Computed values

Compound	Space group	Case	Theory	Remark	Result
Hf2ZrC3	Cmcm	-1.6% biaxial strain in the (001) plane	PET-OMat-S (machine-learned potential)	-	E(ε) − E(0) 11.47 meV per atom; mean in-plane normal stress in the tension-positive convention -9.340 GPa
zinc-blende InAs	-	-1% strain applied along the [001] axis	PET-OMAD-S (machine-learned potential)	-	E(ε) − E(0) 0.400 meV per atom; σ (uniaxial, tension positive) -0.448 GPa
MoCu5	R-3c	-1.5% biaxial strain in the (0001) plane	EAM (force field)	-	E(ε) − E(0) 3.263 meV per atom; mean in-plane normal stress in the tension-positive convention -2.994 GPa
zinc-blende CdS	-	+1.5% strain applied along the [111] axis	RPBE	-	E(ε) − E(0) 1.228 meV per atom; σ (uniaxial, tension positive) 0.977 GPa
Hg2SSe	P-4m2	+1% biaxial strain in the (001) plane	MACE-MPA-0 (machine-learned potential)	-	E(ε) − E(0) 0.587 meV per atom; mean in-plane normal stress in the tension-positive convention 0.320 GPa
Nb2Li16N8O	R-3	+1.6% (0001) biaxial strain, out-of-plane dimension fixed	PBE	-	E(ε) − E(0) 2.586 meV per atom; mean in-plane normal stress in the tension-positive convention 2.971 GPa
Bi4Se3Te3	Pm	+1% biaxial strain parallel to (001)	SevenNet-0+D3(BJ) (machine-learned potential)	-	E(ε) − E(0) 0.809 meV per atom; mean in-plane normal stress in the tension-positive convention 0.429 GPa
Nb4Ta2C3	P-3m1	+1.5% strain applied along the [1-100] axis	rev-vdW-DF2	-	E(ε) − E(0) 3.072 meV per atom; σ (uniaxial, tension positive) 4.494 GPa
SnTlIn2Ti12	P-6m2	+0.75% strain applied along the [0001] axis	r²SCAN+SOC	doubtful: it includes the strain energy of another functional's geometry	E(ε) − E(0) -0.633 meV per atom
NbKO3	Pm-3m	under +2.25% shear between [001] and [110]	PBE	-	E(ε) − E(0) 1.944 meV per atom; τ_shear 2.111 GPa
M'-TaYO4	-	+1% strain applied along the [010] axis	PET-OMat-S (machine-learned potential)	-	E(ε) − E(0) 0.390 meV per atom; σ (uniaxial, tension positive) 0.945 GPa
Sn3SiO8	P2	+2% uniaxial strain along [100]	rigid-ion Morse (force field)	-	E(ε) − E(0) 3.242 meV per atom; σ (uniaxial, tension positive) 4.801 GPa
Ba2ScNbO6	P4/mmm	+1% uniaxial strain along [110], other dimensions held	r2SCAN	-	E(ε) − E(0) 1.082 meV per atom; σ (uniaxial, tension positive) 2.944 GPa
TiSi2O6	C222	-1.6% strain applied along the [010] axis	r2SCAN	-	E(ε) − E(0) 1.050 meV per atom; σ (uniaxial, tension positive) -1.313 GPa
Ga4InN5	R3m	+3% (0001) biaxial strain, out-of-plane dimension fixed	GFN1-xTB (tight binding)	-	E(ε) − E(0) 15.87 meV per atom; mean in-plane normal stress in the tension-positive convention 5.774 GPa
rock-salt LiF	-	+1% strain applied along the [001] axis	PBEsol	-	E(ε) − E(0) 0.237 meV per atom; σ (uniaxial, tension positive) 0.963 GPa
α-quartz SiO2	-	+0.5% biaxial strain parallel to (0001)	non-SCC DFTB (tight binding)	-	E(ε) − E(0) 0.145 meV per atom; mean in-plane normal stress in the tension-positive convention 0.373 GPa
SnGe3O8	Cmmm	+2.4% strain applied along the [010] axis	PET-OMat-S (machine-learned potential)	-	E(ε) − E(0) 6.084 meV per atom; σ (uniaxial, tension positive) 7.496 GPa
SnGe3	P-3m1	+1.5% biaxial strain parallel to (0001)	PET-OMAD-S (machine-learned potential)	-	E(ε) − E(0) 3.965 meV per atom; mean in-plane normal stress in the tension-positive convention 1.601 GPa
Sn2GeSiO8	Cmmm	-0.75% uniaxial strain along [010]	SevenNet-l3i5+D3(BJ) (machine-learned potential)	-	E(ε) − E(0) 0.777 meV per atom; σ (uniaxial, tension positive) -3.196 GPa
Ga2SiO5	Pnnm	+0.5% biaxial strain parallel to (010)	PBE	-	E(ε) − E(0) 0.399 meV per atom; mean in-plane normal stress in the tension-positive convention 1.144 GPa
chalcopyrite SnCdSb2	-	+0.75% biaxial strain parallel to (001)	PBEsol	-	E(ε) − E(0) 0.485 meV per atom; mean in-plane normal stress in the tension-positive convention 0.408 GPa
PbSi5	C2/m	+1% biaxial strain parallel to (010)	PBEsol	-	E(ε) − E(0) 2.237 meV per atom; mean in-plane normal stress in the tension-positive convention 1.518 GPa
Li2NbAsO6	R3	+1.5% uniaxial strain along [0001]	PET-OMat-S+D3(BJ) (machine-learned potential)	-	E(ε) − E(0) 0.696 meV per atom; σ (uniaxial, tension positive) 1.549 GPa